Simulation summary

AlIn2Sb3 in Pmmn, neutral F interstitial defect (F(i)), 24-atom supercell, referenced to the pure elements / BLYP (remark: doubtful: it includes the strain energy of another functional's geometry) / defect formation enthalpy ΔHf -2.96 eV
HgCuAgSiS4 (100) in I-4, 5.5 Å thin film / DFT-r2SCAN / computed minimum direct energy gap 1.471 eV
Cu2Ni2Ru (10-11) in R-3m, 8.8 Å thin film / r2SCAN+rVV10 / average DOS within approximately ±0.2 eV of the Fermi level 1.089 states/eV per atom
InNiRh2B in P2/m, Se dopant on a B site (SeB), 1 out of 6 / DFT-r2SCAN / average DOS within approximately ±0.4 eV of the Fermi level 0.466 states/eV per atom
Ti2HfB4 in Immm, Nb dopant on a Ti site (NbTi), 1 out of 10 / DFT (LDA) / average DOS within approximately ±0.4 eV of the Fermi level 0.343 states/eV per atom
Ba4GeBr4 in C2/m, neutral Ba vacancy (next to 5 Br and 1 Ge), 27-atom cell / TM (remark: doubtful: the moment doesn't fit the electron count, so bands are partly filled on this k-mesh) / net spin magnetisation per cell 1 Bohr magnetons / max. atomic spin moment ms 0.300 Bohr magnetons
LaY3Pd12 in P4/mmm, neutral La-on-Y antisite (site 1 of 2), 32-atom cell, from the pure elements / DFT-PBEsol / defect formation enthalpy ΔHf 0.30 eV
Mo8Ta3 (001) in C2/m, 11.9 Å thin film / PET-MAD-S 1.6 (machine-learned potential) / surface energy 3.42 J/m²
Rh4Ir5 (100) in I4/mmm, 16.1 Å thin film / r2SCAN+SOC / average DOS within approximately ±0.2 eV of the Fermi level 1.130 states/eV per atom
VGeSb, (100) slab, slab thickness of about 7 Å, indexed in the ordered cell, V atoms nearest the surface replaced with Nb / DFT-r2SCAN / computed Eg 0.00 eV
Al9Cu2Pt4 in P3m1, Hg dopant on an Al site (HgAl) (site 6 of 9), 1 out of 27 / PET-OMat-S (machine-learned potential) / substitutional energy 1.18 eV
Al3VZr2 in R-3m, neutral Zr-on-vanadium antisite (Zr(V)), 24-atom supercell / DFT-r2SCAN / average DOS within approximately ±0.4 eV of the Fermi level 0.797 states/eV per atom
Hf3CSb in Cmcm, Cl dopant on a C site (ClC), 1 out of 6 / DFT-PBEsol / substitutional energy 1.34 eV
Ga4CoRh3 in P4/mmm, neutral missing Co atom (VCo), 32-atom supercell / PBEsol+DMFT / maximum long-time d-shell magnetic moment in the paramagnetic phase 0.341 Bohr magnetons / largest instantaneous d-shell moment m_inst 1.442 Bohr magnetons
Sn2Ca5Sb in I4/mcm, neutral Sn-on-Ca antisite (SnCa) (9-fold site), 32-atom supercell / DFT-r2SCAN / mean outward relaxation of the nearest neighbours around the defect -0.081 angstrom / maximum host-atom displacement 0.671 angstrom
RhNb in Pmma, Ni dopant on a Rh site (NiRh) (site 2 of 2), 1 out of 12 / r2SCAN+rVV10 (remark: doubtful: it includes the strain energy of another functional's geometry) / substitutional energy 0.68 eV
MoNb2Si2 in P4/mbm, neutral Nb-on-Mo antisite (NbMo), 30-atom supercell, referenced to the pure elements / DFT-PBEsol / defect formation enthalpy ΔHf -0.44 eV
Co4FeTa in F-43m, neutral missing Ta atom (VTa), 24-atom supercell / DFT-HSE06 / average DOS within approximately ±0.4 eV of the Fermi level 0.455 states/eV per atom / degree of spin polarisation around EF -38.25 % / net spin magnetisation per cell 39.74 Bohr magnetons / max. atomic spin moment ms 3.318 Bohr magnetons
Cu3Pt in C2/m / r2SCAN+D3(BJ)-ATM / average DOS within approximately ±0.4 eV of the Fermi level 0.299 states/eV per atom
PdAu2Cu4Sn5 in P3m1, Li substituting for Cu (site 1 of 4), 1 in 12 / r2SCAN+rVV10 / average DOS within approximately ±0.4 eV of the Fermi level 0.383 states/eV per atom
Sn2CuPdLa (010) in P2_1/m, 6.7 Å thin film / DFT-r2SCAN / surface energy 1.11 J/m²
ZrW2MoSe7S in Pm / DFT (LDA) / average DOS within approximately ±0.4 eV of the Fermi level 0.315 states/eV per atom
K2ScRuO6 in Fm-3m / OFR2 / average DOS within approximately ±0.4 eV of the Fermi level 0.404 states/eV per atom
MgHfAs2 in R-3m, (10-10) surface, 5.5 Å film / DFT-PBEsol / surface energy 1.14 J/m²